We ran r²SCAN ΔSCF on r²SCAN+rVV10 geometries on a surface Pd atom (bonded to H and 9 Pd, and to Si of the adsorbate; 0.1 Å above the adsorbate-free surface's top heavy atom; one of 6 alike) beside reacted trisilylamine (split into H6NSi3 (on Pd) and 3 × H (on Pd)) on clean Pd(111) (coverage 0.95 per nm²) (remark: its lab check passed, but had no case like this; other products may be lower) and found that its EB(Pd 3d5/2) (EF = 0, calibrated to one experimental line) is 336.01 eV, its ΔEB(Pd 3d5/2) relative to the substrate line is 0.92 eV, its Pd 3d5/2 CLS in the initial-state approximation, relative to the substrate peak is 0.29 eV and its relaxation contribution to the Pd 3d5/2 chemical shift with respect to the substrate peak is 0.63 eV. When the SiI2(OCH3)2 + HI → SiI3OCH3 + CH3OH TS (protolysis, gas phase) (singlet path) is calculated with ωB97X-D3(BJ), the imaginary frequency ν‡ (absolute value) is 120 1/cm and the net charge of the first reactant fragment from Hirshfeld population analysis is 0.22 e. When the band of the in-plane vibration of H bonded to three Ru (mixed with the bend of NH bonded to three Ru; 2 modes per cell) at the reacting site after the step NH2* → NH* + H* (earlier: NH2 is adsorbed alone) on bare Ru(0001) (1.0 nm² cell) is calculated with rev-vdW-DF2 (remark: not checked against measurements; the product may have lower forms), the infrared intensity per cell for polarization perpendicular to the surface is 0.0 km/mol. When an O atom (bonded to 1 In and 2 Ga; 3.55 Å from the defect) at interstitial H (charge +1; as a hydroxyl; nearest metals Ga at 2.5 Å, In at 2.6 Å, Ga at 2.6 Å, Ga at 2.7 Å and In at 2.8 Å) in amorphous oxide of In and Ga in the atomic ratio 1:5 is calculated with HSE06 on r²SCAN geometries (remark: such values missed their lab check; a learned potential made the glass), the ¹⁷O quadrupolar coupling constant C_Q is 5.20 MHz. When the etch step (*O)3SiF + HF(g) + NH3(g) → (*O)2SiF2 + *OH + NH3(g) (HF breaking the Si-O back bond, with NH3 as the proton's relay) on a-SiO2 with 4.1 OH/nm² (at a site where one Si atom starts bonded to F at 1.59, O at 1.60, O at 1.63, O at 1.63 Å, 1.45 nm² cell) is calculated with r²SCAN+rVV10 (remark: this method missed its lab check on barriers; one patch of a glass that a learned potential made; one site of one small amorphous model; the reference surface relaxed to a lower form; the surface is metastable, as it has a lower form), the E(TS) − E(adsorbed state) is 0.56 eV, the ETS relative to the separated reactants is -1.19 eV and the barrier for the reverse step, starting from the adsorbed products is 0.65 eV. When a C atom (in C2H5Zn; bonded to 2 H, C and Zn) of reacted ZnEt2 (split into C2H5Zn (on Ta) and C2H5 (on Ta)) on clean Ta(110) (coverage 0.81 per nm²) is calculated with r²SCAN ΔSCF on r²SCAN+rVV10 geometries (remark: its lab check passed, but had no case like this; other products may be lower; a charge-transfer final state, so the main line may lie higher), the EB(C 1s) (EF = 0, calibrated to one experimental line) is 283.06 eV. When a Ga atom (bonded to 4 O and 1 H; to 5 O without the defect; 1.98 Å from the defect) at an O vacancy holding two H (charge 0; as two H on metals; the missing O was bonded to 3 Ga; nearest metals Ga at 1.7 Å, Ga at 2.1 Å, Ga at 2.9 Å, Ga at 3.2 Å and Ga at 3.5 Å) in Ga2O3 in the amorphous state is calculated with r²SCAN (remark: such values missed their lab check; a learned potential made the glass), the ⁷¹Ga NMR quadrupolar coupling parameter C_Q is 31.7 MHz and the EFG asymmetry parameter η is 0.33. We ran r²SCAN on an O atom (bonded to 1 Ga and 2 Zn; 3.48 Å from the defect) at an O vacancy holding one H (charge +1; as H on metal; the missing O was bonded to 2 Ga and 2 Zn; nearest metals Ga at 2.2 Å, Zn at 2.4 Å, Ga at 2.4 Å, Zn at 2.6 Å and Ga at 3.5 Å) in amorphous oxide of Ga and Zn in the atomic ratio 2:1 (remark: not checked against measurements; a learned potential made the glass; without the cell's charged background, about 0.2 eV higher per unit of positive charge; with the core hole its sign may differ) and found that its O 1s binding energy shift in the initial-state approximation, relative to the O mean in the pristine film is -0.56 eV and its initial-state O 1s core-level binding energy shift relative to the same atom in the defect-free structure is -0.25 eV. When Cu in place of one Ti atom 0.2 Å below the Si/Ti-terminated Ti5Si3(0001) surface is calculated with RPBE on rescaled rev-vdW-DF2 geometries (remark: the same calculation in rev-vdW-DF2 missed its lab check on pure metals), the formation energy of substitutional Cu on the Ti site (referenced to the elemental solids) is 0.61 eV and the segregation energy ΔE_seg referenced to a like site 5.1 Å beneath the surface (negative values favour this site) is -1.22 eV. When an O atom (bonded to 1 In and 2 Ga; 3.47 Å from the defect) at an O vacancy with one H 3.7 Å away (charge -1; as H on metal; the missing O was bonded to 1 In, 1 Ga and 1 Zn; the metals nearest to the vacant site are In at 2.2 Å, In at 2.6 Å, Ga at 3.3 Å, Zn at 3.6 Å and Ga at 3.8 Å) in a-In–Ga–Zn–O with cation ratio In:Ga:Zn = 2:1:1 is calculated with LAK on r²SCAN geometries (remark: such values missed their lab check; a learned potential made the glass; it may ionize in a larger cell; metals trap two of the electrons, and in HSE06 such forms are almost never as stable as charge +1; includes a lasting rearrangement of the glass), the ¹⁷O quadrupolar coupling constant C_Q is 5.50 MHz. We ran LDA on r²SCAN+rVV10 geometries on an isolated slab with 8 metal-atom layers built from bulk ferroelectric Pca21 Hf0.5Zr0.5O2 in the (010) orientation (polar axis c, Hf and Zr in alternate planes, with 2 H2O taken up on each face per 27 Å² cell) (remark: the same calculation in r2SCAN+rVV10 missed its lab check) and found that its surface energy (mean of both faces, relative to the crystal and free H2O at 0 K) is -0.5 J/m² and its [E(slab + n H2O) − E(bare slab) − n E(H2O)]/n is -2.071 eV. We ran r²SCAN on P_N-Be_Ga in wurtzite GaN (charge +1) and found that its 2-atom average of the N net atomic charge (Bader) at 4.2 Å from the defect center is -1.59 e, its net atomic charge from Bader analysis for one N atom 4.3 Å from the center of the defect is -1.59 e and its net atomic charge from Bader analysis for one N atom 5.2 Å from the center of the defect is -1.59 e. When the gas-phase reaction Ta(CH3)3ClI + HI → Ta(CH3)3I2 + HCl is calculated with transition-state theory with Eckart tunneling on ωB97M-V//ωB97X-D3(BJ) (remark: this method missed its lab check on rates), the log10 of the ratio of reaction rate to collision rate at 100 °C in the high-pressure limit is -13.9, the log10 of the ratio of reaction rate to collision rate at 200 °C in the high-pressure limit is -11.9, the log10 of the ratio of reaction rate to collision rate at 300 °C in the high-pressure limit is -10.6 and the log10 of the ratio of reaction rate to collision rate at 400 °C in the high-pressure limit is -9.6. When B on Ga's site next to Ga on As's site in zinc-blende GaAs in F-43m (charge +1, spin 1/2, about Cs symmetry, nucleus: Ga with 4 As at 2.45 to 2.48 Å, 6.08 Å from the atom with the most spin, mean of 2 alike) is calculated with HSE (remark: probably depends on the cell's size), the atomic spin population (Voronoi partitioning) is 0.014 electrons, the PAW-sphere s spin population of the atom is 0.001 electrons, the site-projected net spin of p character (PAW sphere) is 0.010 electrons and the d-orbital spin population in the atom's PAW sphere is 0.002 electrons. We ran ωB97M-V/SMD//B3LYP-D4 on aqueous acid (H3O⁺) hydrolysis of the Si-H bond in Si(GeH3)3-H as a cluster model of SiGe (3 further explicit waters, etchant at 1 mol/L, direct path with no adduct) (remark: this method missed its lab check; probably too high, as the hydronium must stay beside the bond) and found that its Gibbs free energy of the reactant complex relative to the separated reactants at 25 °C is 36.0 kJ mol⁻¹, its Gibbs free energy of activation for Si–O bond formation, Si–H bond cleavage and 3 H transfers at 25 °C relative to the separated reactants is 141.1 kJ mol⁻¹ and its ΔG of the product complex vs. separated reactants (25 °C) is 1.9 kJ mol⁻¹. We ran rev-vdW-DF2 on the reaction Ru(Me-amd)2(CO)2(g) + Al(CH3CH(CH2)CH3)3(g) → RuAl(s) + 3 CH3C(CH2)CH3(g) + 4/3 CH3CCH(g) + 4 HCN(g) + 2 CO(g) + 35/6 H2(g) (Me-amd: N,N'-dimethylacetamidinate) (remark: this method missed its lab check, putting depositions too far uphill) and found that its electronic reaction energy ΔEr is 12.46 eV, its ΔG_rxn (200 °C, each gas at 1 bar) is 0.83 eV, its ΔG_rxn (300 °C, each gas at 1 bar) is -1.19 eV and its ΔG_rxn (400 °C, each gas at 1 bar) is -3.22 eV.